Simulation summary

Calculations on the (010) facet of AgSbS2 in P2/c (11.4 Å film) with MS1 (remark: doubtful: it includes the strain energy of another functional's geometry) yield a surface formation energy of 0.14 J m⁻².
With MACE-MPA-0 (machine-learned potential), we obtain for the (100) facet of RhIr3 in I4/mmm (9.5 Å film) a surface formation energy of 2.75 J m⁻².
Calculations on the (110) surface of HfTi4C2N3 in I4mm (6.5 Å film) with SevenNet-l3i5 (machine-learned potential) yield a surface formation energy of 1.67 J m⁻².
Calculations on the (010) facet of RuBa2O2Se2 in C2/m (6.0 Å film) with GGA-PBEsol yield a surface formation energy of 0.65 J m⁻².
With HSE, we obtain for the (110) facet of Zr2ScMg in P4mm (8.9 Å film) (remark: doubtful: it includes the strain energy of another functional's geometry) a surface formation energy of 1.37 J m⁻².
With r²SCAN, we obtain for the (001) surface of V2NiSi2 in C2/m (22.8 Å film) a surface formation energy of 2.59 J m⁻².
With HISS, we obtain for the (100) facet of AlScO3 perovskite in Pnma (5.2 Å film) (remark: doubtful: it includes the strain energy of another functional's geometry) a surface formation energy of 1.77 J m⁻².
With GGA-PBEsol, we obtain for the (10-11) surface of Pt3Ag2 in R-3m (9.6 Å film) a surface formation energy of 1.83 J m⁻².